(1 0 0) CsAgSe4 surface (P2_12_12_1, #19), 8.6 Å film by HSE06 -> conduction band minimum below the vacuum level 3.79 eV
K2RuCl4Br2 (I4/mmm), (100) surface, 10.4 Å film by HSE06 -> conduction band minimum below the vacuum level 5.55 eV
(11-20) BaCaS2 surface (P6_3/mmc, #194), 10.4 Å film by LDA -> conduction band minimum below the vacuum level 2.12 eV
(0 0 1) YAlO3 surface (Pnma, #62), 10.3 Å film by BEEF-vdW -> conduction band minimum below the vacuum level 2.82 eV